DFT results

crystal & symmetry & system & functional & result \\
\hline
La$_2$CuCoO$_6$ & R$\bar{3}$ & - & r2SCAN+U & magnetic moment 0.2 μB per atom \\
ZrIn2 & I41/amd & - & r²SCAN & rms displacement of Zr along c at 298 K 0.075 Å; rms displacement of Zr perpendicular to c at 298 K 0.078 Å; rms displacement of In along c at 298 K 0.087 Å; rms displacement of In perpendicular to c at 298 K 0.084 Å \\
LiSrFeF$_6$ & P2$_1$/c & - & r2SCAN+U & Fe a-axis RMS displacement at 298 K 0.083 Å; RMS atomic displacement (Fe, b axis, 298 K) 0.089 Å; rms displacement of Fe along c at 298 K 0.094 Å; F a-axis RMS displacement at 298 K 0.118 Å; RMS atomic displacement (F, b axis, 298 K) 0.118 Å; rms displacement of F along c at 298 K 0.130 Å \\
Sm$_2$Ta$_2$O$_7$Cl$_2$ & C2/m & at 300 K & r²SCAN & frequency below which phonons contribute 50% of κ$_L$ in 100 nm grains 83 1/cm; frequency below which phonons contribute 90% of κ$_L$ in 100 nm grains 289 1/cm \\
KCo(HCO$_2$)$_3$ (potassium cobalt formate) & P6$_3$22 & - & r2SCAN+U and HSE06 & high-frequency dielectric constant 2.27; ionic dielectric constant 3.54; n 1.51; birefringence Δn 0.069; normal-incidence reflectivity from ε$_∞$ 0.041; electronic polarizability 12.9 Å³ per formula unit \\
La$_3$BO$_3$N$_2$ & Pnma & at 300 K & r²SCAN & lattice heat conductivity 2.9 W/mK; lattice thermal conductivity κ$_l$ in the absence of isotopic disorder 2.9 W/mK; lattice thermal conductivity at a grain size of 100 nm 2.4 W/mK; thermal diffusivity of the lattice 1.3 mm²/s; C$_V$ per unit volume 2.20 MJ/(m³ K); heat-capacity-weighted anharmonic linewidth (% of frequency) 2.6 \\
LiB6C & Amm2 & electrons & r2SCAN with spin–orbit coupling & thermopower at 600 K for a doping level of 1e+18 cm⁻³ -445 μV/K; thermopower at 600 K for a doping level of 1e+19 cm⁻³ -252 μV/K; thermopower at 600 K for a doping level of 1e+20 cm⁻³ -92 μV/K \\
SnIrS & P2$_1$/c & at 600 K & r²SCAN & frequency below which phonons contribute 50% of κ$_L$ in 100 nm grains 62 1/cm; frequency below which phonons contribute 90% of κ$_L$ in 100 nm grains 109 1/cm \\